Q: What does r2SCAN+rVV10 on r2SCAN geometries give for an excess Ni atom in non-crystalline Zn2SiO4 (charge +2, mean over cells) (remark: not checked against measurements; a learned potential made the glass)?
A: The barrier for 10 Å migration out of its deepest site is 2.41 eV.

Task: estimate the GGA-PBEsol result for the band of the Mo-O stretch of O bonded to Mo (one mode per cell) at the reacting site after the step MoO2Cl* → MoO2* + Cl* (earlier: MoO2Cl2 dissociates at its bond to Cl) on bare Ir(111) surface (1.0 nm² cell) (remark: the product may have lower forms).
Answer: mean length of the bonds involved in the stretch 1.697 Å

Q: What does ωB97X-D3(BJ) give for the gas-phase reaction MoH2Cp2 + Si(NH2)4 → MoH2(NH2)Cp + Si(NH2)3(cyclo[CHCHCHCHCH]) (second reactant: a molecular model of an amino group; surface modeled: silicon nitride)?
A: The entropy change of the reaction at 298 K and 1 bar is 71.2 J/(mol K) and the ΔZPE of reaction is -14.1 kJ/mol.

Task: estimate the PBE0-D3(BJ)//ωB97X-D3(BJ) result for the gas-phase ligand exchange Rh(EtCp)(CO)2 + AlH3 → RhH(CO)2 + AlH2(EtCp) (remark: not checked against measurements).
Answer: relative enthalpy ΔH of the singlet TS in step 1 of 2 at 298 K (separated reactants as zero) 5.6 kJ/mol

Q: What does DD-PBE0 on HSE06 geometries give for Mn on Ga's site next to P on N's site in wurtzite GaN (P63mc) (charge +2, spin 1, about C3v symmetry, nucleus: Ga with 3 N at 1.92 Å and 1 P at 2.27 Å, 3.7 Å from the atom with the most spin, mean of 3 alike) (remark: the isotropic part lacks core polarization)?
A: The A_iso(⁶⁹Ga) is 10.5 MHz and the axial hyperfine coupling constant b of ⁶⁹Ga (with A∥ = a + 2b) is 2.03 MHz.

Q: What does DD-PBE0 on HSE06 geometries give for Ag on Ti's site in rutile TiO2 (P42/mnm) (charge -2, spin 1/2, about C2h symmetry, nucleus: Ag with 6 O at 2.10 to 2.30 Å, part of the defect and with the most spin) (remark: transition-metal guests' couplings missed their lab check; the orbital term is left out, and may be large)?
A: The a_iso(¹⁰⁷Ag) is 67.6 MHz and the axial component b of the ¹⁰⁷Ag hyperfine tensor (A_∥ = A_iso + 2b) is -31.5 MHz.

Q: What does transition-state theory on rev-vdW-DF2//r2SCAN+rVV10 give for the reaction Si-H* + InMe3 → Si-InMe2* + CH4 (ligand exchange on a hydrogen-ended surface) on 4H-SiC(0001), with one H on each top Si atom (0.98 nm² cell) (remark: not checked against measurements; on the hexagonally stacked one of this polytype's two terraces)?
A: The log10 of the reaction rate per free site (s⁻¹) from the gas phase at 1 Torr and 100 °C is -17.0, the log10 of the reaction rate per free site (s⁻¹) from the gas phase at 1 Torr and 200 °C is -13.4, the log10 of the reaction rate per free site (s⁻¹) from the gas phase at 1 Torr and 300 °C is -11.1, the log10 of the reaction rate per free site (s⁻¹) from the gas phase at 1 Torr and 400 °C is -9.4, the log10 of the rate constant (s⁻¹) for reaction from the adsorbed state at 100 °C is -9.0 and the log10 of the rate constant (s⁻¹) for reaction from the adsorbed state at 200 °C is -4.5.

Task: estimate the PBEsol ΔSCF on HSE06 geometries result for a Si atom (bonded to 3 O at 1.71 Å and 1 Hf at 3.13 Å; 1.3 Å from the defect's centre; 1.6 Å into the amorphous SiO2 from the Si/SiO2 interface at the channel's upper face) at an O vacancy (charge 0; 2.2 Å into the amorphous SiO2 from the SiO2/HfO2 interface nearest the channel's upper face) in a stack of Si(110)/SiO2/HfO2 stack (remark: atoms' shifts narrowly missed their lab check; one small model of the interface; the frozen core made Si's shifts 12% too large in test molecules).
Answer: XPS binding-energy shift of Si 2p from the same atom's defect-free value -1.10 eV, initial-state Si 2p binding energy shift relative to the same atom in the defect-free structure -0.57 eV and screening part of the defect-induced Si 2p core-level shift (same atom, with vs. without the defect) -0.53 eV